Simulation summary

GeSiO4 in P21, (100) surface, 4.4 Å film | LAK | calculated smallest direct gap: 5.166 eV
Bi3SbSe3Te3, substitutional I on the Se site (next to 3 Bi) in a sheet, 1 in 6 | LDA | calculated largest spacing between adjacent energy levels near the Fermi level: 0.628 eV | calculated HOMO-LUMO energy gap ΔEHL: 0.000 eV
IrNi2Cu(1 1 0) slab in Pmmm, no. 47, 8.4 Å film | PET-OMat-S (machine-learned potential) | surface energy σ: 1.9 J/m^2
t-ZrO2(1 0 0) slab, 5.4 Å film | PBEsol | ionization potential (IP): 4.7 eV
In2GaN2As in C2, no. 5, substitutional Se on the N site (next to 2 Ga and 2 In), 1 in 10 | PBEsol | lattice constant a: 5.285 angstrom | b-axis length: 15.75 angstrom | c-axis lattice parameter: 3.717 angstrom | average distance from the dopant site to its 4 nearest neighbors: 2.664 angstrom | change in average atomic volume: 4.559 %
Ge-III | HSE06 | calculated smallest direct gap: 0.772 eV
Ta6CN5 in Amm2, (010) surface, 9.1 Å film | MACE-MPA-0 (machine-learned potential) | surface energy σ: 2.3 J/m^2
Bi3SbTe6 in Pm, no. 6, isolated sheet, 1 layer | PBE+D3 | formation enthalpy: -0.2 eV/atom
rh-In2O3, substitutional Sn on the In site, 1 in 16 | PBEsol | ΔE_sub: 0.1 eV
rocksalt CsCl in Fm-3m, no. 225 | r2SCAN | lattice constant a: 7.008 angstrom; vs lab value: a = 6.94 Å (β, NaCl type)
Pd4Pt2Ge3 in Amm2 | PET-OMat-S (machine-learned potential) | shear sound speed (polycrystalline): 1.707 km s⁻¹ | θD from the mean sound velocity: 229.8 K
2H-SnS2 in P-3m1, no. 164, isolated sheet, 2 layers | PBE+D3(BJ) | cleavage energy: 0.3 J/m^2
HfThSi2O8(1 0 0) slab in I-4m2, no. 119, 10.3 Å film | HSE06 | calculated smallest direct gap: 5.970 eV
Cd3SeS2 in Imm2, no. 44, substitutional As on the S site, 1 in 10 | MACE-MPA-0+D3(BJ) (machine-learned potential) | ΔE_sub: 1.7 eV
HfWN2 in P-6m2, no. 187 | PBE | lattice constant a: 3.655 angstrom | c-axis lattice parameter: 4.395 angstrom
Mg2BVO6 in R3, neutral F interstitial, 40-atom cell | PBEsol | calculated largest spacing between adjacent energy levels near the Fermi level: 2.344 eV | calculated HOMO-LUMO energy gap ΔEHL: 0.416 eV
SnGe3S2Se2 in Pm, no. 6, neutral antisite Sn on the Ge sublattice (site 4 of 4), 32-atom cell, from the pure elements | r²SCAN+rVV10 | E_form: -0.4 eV
Hg3ZnSe2Te2 in Cm, no. 8 | LDA | formation enthalpy: -0.2 eV/atom
fcc Sc, substitutional Ta, 1 in 27 | r2SCAN | lattice constant a: 4.620 angstrom | average distance from the dopant site to its 12 nearest neighbors: 3.158 angstrom | change in average atomic volume: -1.779 %
TaNbP4(0 1 0) slab in Cm, no. 8, 9.9 Å film | PBEsol | electron work function: 4.6 eV
AlBN2(0 1 0) slab in Pmc21, no. 26, 5.0 Å film | PBE | electron affinity (EA): 4.0 eV
CoNiSi2 in Pmn21, no. 31 | LDA | average volume per atom: 11 Å³ per atom
BaReO3 in Pm-3m, Bi substituting for Re, 25% Bi | r2SCAN (remark: doubtful) | electronic DOS in a window of about ±0.4 eV centered on the Fermi energy: 0.460 states/eV per atom
ZrTiVN3(11-20) slab in P3m1, no. 156, 9.1 Å film | PBE (remark: doubtful: it includes the strain energy of another functional's geometry) | surface energy σ: 2.1 J/m^2